Computed values

Formula	Space group	Case	Functional	Remark	Result	lab value
an extra Bi atom in fluorosilicate glass (SiOF) with 7% F	-	mean over cells' lowest sites	r2SCAN+rVV10 on r2SCAN geometries	not checked against measurements; the glass is a bond-switching model; inside a band	(3+/2+) CTL above the VBM -0.07 eV	-
bare monoclinic ZrO2(-111)	-	etch step (*F)3(*O)2(*OH)ZrF → the surface without it + ZrF4(g) (ZrF4 leaving; once the site has reacted with 4 HF), 1.33 nm² cell	HSE06-D3(BJ)//r2SCAN+rVV10	not checked against measurements	ΔE$_{rxn}$ including desorption of the products 3.78 eV	-
tetragonal (P42/nmc) HfO2 with Sr on 9.38% of the cation sites and compensating vacancies on 4.69% of the O sites	-	stress-free, one quasi-random Hf29Sr3O61 cell	r2SCAN+rVV10	the tetragonal cell is distorted, and is tetragonal only on average	mean Born charge of strontium 2.59 e; mean Born charge of hafnium 5.15 e; mean Born charge of oxygen -2.58 e	-
Ni2Ga3	P-3m1	r2SCAN structure	PBEsol + Boltzmann transport with a constant mean free path	the same calculation in r2SCAN missed its lab check	initial slope dρ_H/dB of the ordinary Hall resistivity for B ∥ a at 295 K (negative if electron-like) 1.53 ×10⁻¹⁰ m³/C; initial slope dρ_H/dB of the ordinary Hall resistivity at 295 K for B ∥ c (negative if electron-like) 2.87 ×10⁻¹⁰ m³/C; ordinary R$_H$ at 295 K (low-field limit, directional average, negative if electron-like) 1.98 ×10⁻¹⁰ m³/C	-
Pca2_1 HfO$_2$ (101) slab in vacuum (8 cation layers)	-	P ∥ c, F⁻(ads) on the P+ face and H⁺(ads) on the P− face, 1 of each per 36 Å² cell	r2SCAN+rVV10	not checked against measurements	percentage change from bulk in the separation of cation layers 1 and 2 (labelled from the positively polarised face) -8.8 %; percentage change from bulk in the separation of cation layers 2 and 3 (labelled from the positively polarised face) 0.8 %; percentage change from bulk in the separation of cation layers 3 and 4 (labelled from the positively polarised face) 0.0 %; percentage change from bulk in the separation of cation layers 4 and 5 (labelled from the positively polarised face) 0.5 %; percentage change from bulk in the separation of cation layers 5 and 6 (labelled from the positively polarised face) -1.8 %; percentage change from bulk in the separation of cation layers 6 and 7 (labelled from the positively polarised face) 5.4 %	-
α-cristobalite SiO$_2$(101) surface with a single-silanol density of 4.9 nm⁻²	-	reaction O-Hf(OMe)3* + H2O → O-Hf(OH)(OMe)2* + MeOH (co-reactant's ligand exchange; following O-H* + Hf(OMe)4 → O-Hf(OMe)3* + MeOH; the grafted Hf is bonded to one O and one OH of the surface), 1.63 nm² surface cell	HSE06-D3(BJ)//r2SCAN+rVV10	not checked against measurements	pre-reaction adsorption energy, negative when bound -0.81 eV; reaction energy ΔE, separated reactants → separated products 0.02 eV; energy change from separated reactants to products still adsorbed on the surface -0.69 eV; desorption energy of the gaseous product 0.71 eV	-
amorphous InGaZnO$_4$	-	Ga atom (bonded to 5 O; 3.81 Å from the defect) at interstitial H (charge +1; as a hydroxyl; nearest metals Zn at 2.5 Å, Zn at 2.5 Å, In at 2.6 Å, In at 2.8 Å and In at 3.1 Å)	r2SCAN	such values missed their lab check; a learned potential made the glass; includes a lasting rearrangement of the glass	C_Q(⁷¹Ga) -13.1 MHz; EFG asymmetry parameter η 0.34	-
bare (111) face of copper	-	triethylaluminium adsorbed, 0.88 nm² supercell	transition-state theory on r2SCAN+rVV10	crowded by its periodic images	Arrhenius activation energy of molecular desorption at 250 °C 1.41 eV; log10(A$_{des}$ / s⁻¹) for molecular desorption at 250 °C 18.4; lg(k$_{des}$/s⁻¹), molecular desorption, T = 150 °C 1.6; lg(k$_{des}$/s⁻¹), molecular desorption, T = 250 °C 4.8; lg(k$_{des}$/s⁻¹), molecular desorption, T = 350 °C 7.0; lg(k$_{des}$/s⁻¹), molecular desorption, T = 450 °C 8.5	-
Mo	No. 229	-	r2SCAN+rVV10	-	cohesive energy E$_c$ 5.99 eV atom⁻¹	cohesive energy = 6.88 eV per atom (heat of sublimation)
W	No. 229	substitutional Mo on the W site at the 1/2⟨111⟩ 71° mixed dislocation, 1/2⟨111⟩(110) slip system, dislocation line along ⟨111⟩, one defect every 8.2 Å along the dislocation	PBEsol	-	Mo nearest-neighbour distance in bulk 2.73 Å; Löwdin charge of Mo in the bulk 0.15 e	-
CCC(CH$_2$)CO* → CH$_2$CCC* + CO* on Ru(10-15)	-	-	r2SCAN+rVV10//rev-vdW-DF2	not checked against measurements	ΔE of reaction with adsorbates at infinite separation -0.46 eV	-
Si2N2O	Cmc21	Sn on Si's site, charge -1, spin 1/2, about C1 symmetry	DD-PBE0 on HSE06 geometries	this charge is never the stable one	spin population summed over all N atoms 0.29 electrons; spin population summed over all O atoms 0.23 electrons; spin population summed over all Si atoms 0.03 electrons; spin population summed over all Sn atoms 0.45 electrons	-